Simulation summary

formula, symmetry, theory, result
BaNiTeO6, P312, r2SCAN+U, tellurium 5p occupation number per atom 1.2; Te 5p-band center vs. VBM (occupied states) -4.83 eV; oxygen 2p occupation number per atom 5.0; O 2p-band center vs. VBM (occupied states) -2.16 eV
AlPd6La, "P4/mmm, tetragonal", DFT (r2SCAN), "aluminum 3p occupation number per atom 1.8; aluminum 3p band centre (filled states only, Fermi level at zero) -4.02 eV"
LaAuSn2, Immm, DFT (r2SCAN), "tin 5s occupation number per atom 1.5; tin 5s band centre (filled states only, Fermi level at zero) -7.76 eV; tin 5p occupation number per atom 2.8; tin 5p band centre (filled states only, Fermi level at zero) -3.19 eV"
ScAlSi, Pnma, DFT (r2SCAN), "scandium 3d occupation number per atom 2.1; scandium 3d band centre (filled states only, Fermi level at zero) -2.13 eV; aluminum 3p occupation number per atom 2.2; aluminum 3p band centre (filled states only, Fermi level at zero) -4.68 eV; silicon 3p occupation number per atom 3.1; silicon 3p band centre (filled states only, Fermi level at zero) -3.93 eV"